* hexagonal SrCaNBr (P6_3mc), on the lattice of SrCaNI: DFT-HSE06 computed band-gap energy 2.8 eV
* monoclinic PtPdSe4 (C2/m), +1.5% biaxial strain in the (100) plane: r²SCAN+D3(BJ)-ATM computed band-gap energy 0.0 eV
* orthorhombic Hf2CoSn3 (Cmmm): PBEsol+DMFT computed band-gap energy 0.0 eV
* triclinic SICl (P1), on the lattice of SeICl: GW (G0W0 from HSE06) computed band-gap energy 3.5 eV
* monoclinic Sc4CN (P2/m): DFT-PBEsol computed band-gap energy 0.0 eV
* orthorhombic Hg2Zn3S2Te3 (Imm2), -1% uniaxial strain along [100]: DFT-r2SCAN computed band-gap energy 0.2 eV
* cubic Au3TaTe4 (P-43m): SCAN computed band-gap energy 1.2 eV
* monoclinic N2SeS2O2 (C2/c), at 2 GPa: HSE06+D3(BJ) computed band-gap energy 2.2 eV
* Mg2SeTe (P3m1), +6.75% shear strain between [0001] and [1-100]: DFT-HSE06 computed band-gap energy 2.6 eV
* ZnTe (F-43m), at 6 GPa: DFT-HSE06 computed band-gap energy 2.8 eV [experimental value: ZnTe (zincblende, F-43m) at ambient pressure: band gap 2.28 eV (300 K)]
* orthorhombic ScIn2GaN4 (Pmm2): DFT-HSE06 computed band-gap energy 1.3 eV
* tetragonal BeGa2SiN4 (I-42m): revM11 computed band-gap energy 10.2 eV
* Ti2RhPtIn2 (P-6m2): DFT (LDA) computed band-gap energy 0.0 eV
* monoclinic Pb5SeTe4 (C2/m): revPBE0 computed band-gap energy 1.7 eV
* orthorhombic In2SSe2 (Imm2): DFT-PBEsol computed band-gap energy 0.7 eV
* orthorhombic Sc2Cu2Zn (Immm): HISS computed band-gap energy 0.0 eV
* tetragonal TiZn2Ge (P4/mmm): LDA (VWN) computed band-gap energy 0.0 eV
* HfTi3Ge2C6 (P3m1): DFT-PBEsol computed band-gap energy 0.8 eV
* rhombohedral Mg2In2O5 (R3m), -1.5% uniaxial strain along [0001]: DFT-HSE06 computed band-gap energy 2.8 eV
* hexagonal ScAl2N3 (P-6m2), -1.5% uniaxial strain along [1-100]: DFT-HSE06 computed band-gap energy 3.7 eV
* full-Heusler ZrRu2Sn, +1% biaxial strain in the (001) plane, other dimensions held: DFT-HSE06 (remark: doubtful) computed band-gap energy 0.4 eV
* tetragonal MoPdNi2Ge2 (P4mm), -1.5% uniaxial strain along [001]: AM05 computed band-gap energy 0.0 eV
* monoclinic NbAu4 (C2/m): DFT-HSE06 computed band-gap energy 0.0 eV
* monoclinic RbBe2F5 (C2), +6.75% shear strain between [001] and [010]: DFT (LDA) computed band-gap energy 6.9 eV